Simulation summary

Q: What does MACE-MPA-0 (machine-learned potential) give for WCu3Al4 (Cmmm)?
A: The lowest optical phonon frequency at Γ (imaginary shown as negative) is 80.02 cm-1.

Task: estimate the r2SCAN result for AgAu10Zn (C2/m).
Answer: E_f -0.07 eV atom⁻¹

Task: estimate the mBEEF result for AlCoCuTa (F-43m).
Answer: E_f -0.31 eV atom⁻¹

Task: estimate the rVV10 result for Ga2Hf2La (I4/mmm).
Answer: average DOS within approximately ±0.2 eV of the Fermi level 1.182 states/eV per atom